1. MgO3Zn2 in R3m, No. 160, thickness: 300, lifetime: 1: a device simulation on DFT inputs current responsivity at a wavelength of 222 nm 157 mA/W, log10 of the photocurrent density in nA/cm² under sunlight -6, EQE(λ = 222 nm) 87 %, long-wavelength cutoff at 50% of peak response 268 nm